Calculated properties

[r²SCAN] amorphous indium gallium zinc oxide with an atomic ratio of In:Ga:Zn = 2:1:2, O atom (bonded to 1 In, 1 Ga and 2 Zn; 3.41 Å from the defect) at an O vacancy (charge 0; the missing O was bonded to 2 In and 1 Zn; nearest metals In at 1.9 Å, Zn at 2.3 Å, Zn at 2.6 Å, In at 2.7 Å and Zn at 3.2 Å) (remark: such values missed their lab check; a learned potential made the glass; it may ionize in a larger cell): quadrupole coupling C_Q of ¹⁷O = 1.50 MHz, field-gradient asymmetry η = 0.76
[HSE06 on r2SCAN geometries] amorphous indium gallium zinc oxide with an atomic ratio of In:Ga:Zn = 3:1:2, O atom (bonded to 1 Ga and 3 Zn; 3.87 Å from the defect) at an O vacancy (charge +2; the missing O was bonded to 3 In; nearest metals In at 2.5 Å, In at 2.6 Å, In at 3.0 Å, Zn at 3.2 Å and Zn at 3.4 Å) (remark: such values missed their lab check; a learned potential made the glass; the sign means little, as η is near 1): quadrupole coupling C_Q of ¹⁷O = -3.01 MHz